compound, symmetry, method, formation energy from the elements [eV atom⁻¹]
Br5CrCu, C2/m, r²SCAN+rVV10, -0.77
RbBaNiO3, P21/m, DFT-HSE06, -1.69
Cl11Co2Tl6, P1, r²SCAN+U, -1.06
B2GeO6Sr, P21/c, DFT-r2SCAN, -2.54
CuN2V, I-42d, r²SCAN+rVV10, -0.59
IrOsPa2, Amm2, DFT-r2SCAN, -0.74
AgCuF6Rb2, P4/mbm, r²SCAN+rVV10, -2.27
MnInO3, P63/mmc, r²SCAN+U, -1.97